formula; system; theory; remark; As 3d5/2 core-level binding energy (CLBE, from the surface's pre-adsorption vacuum level, aligned to one measured peak) [eV]
bare GaAs(110); "surface As atom (bonded to 2 Ga and As; 1.0 Å above the adsorbate-free surface's top heavy atom) beside reacted N2O (split into N2 (with no bond to the surface) and O (on Ga)), coverage 0.74 per nm²"; PBEsol ΔSCF on r2SCAN+rVV10 geometries; "its lab check passed, but had no case like this; its calibration, in a metal, may not carry over; other products may be lower"; 45.70